Simulation summary

- niobium arsenide (NbAs) (I4_1md, tetragonal), (107) slab: r²SCAN surface energy 2.04 J m⁻²